{"formula": "NbIrCo4", "sg": "F-43m", "xc": "LDA", "DOS within ~0.4 eV of EF [states/eV per atom]": 1.498, "electron spin polarization in an energy window around EF [%]": -42.70, "largest on-site spin moment [Bohr magnetons]": 1.194}
{"formula": "TlCoB2O6", "sg": "R-3", "case": "neutral vacancy on the O sublattice (VO), 30 atoms/cell", "xc": "r²SCAN", "total magnetization of the cell [Bohr magnetons]": 10, "largest on-site spin moment [Bohr magnetons]": 2.891}
{"formula": "Hf2VS4Te2", "case": "2D slab", "xc": "vdW-DF2", "DOS within ~0.4 eV of EF [states/eV per atom]": 0.415, "electron spin polarization in an energy window around EF [%]": 73.32, "largest on-site spin moment [Bohr magnetons]": 1.667}
{"formula": "TiW2 (110)", "sg": "I4/mmm", "case": "11.1 Å thin film", "xc": "PBEsol", "workfunction [eV]": 4.80}